DFT results

At the r2SCAN+D3(BJ) level, an I-for-Se substitution (I_{Se}) in P₂Se (P2₁/m) (1 out of 8) shows an a of 5.269 Å, a unit-cell edge length b of 3.414 Å, a unit cell dimension c of 7.587 Å, a ⟨dNN⟩ (dopant site, 2-fold coordination) of 2.812 Å and a ΔV_atom/V_atom of 2.968 %.
At the DFT (r2SCAN) level, Bi substituting for W in SrWO4 (C2/c) (1 in 4) shows an a of 7.746 Å, a unit-cell edge length b of 11.79 Å, a unit cell dimension c of 5.464 Å, a ⟨dNN⟩ (dopant site, 4-fold coordination) of 2.004 Å and a ΔV_atom/V_atom of 1.127 %.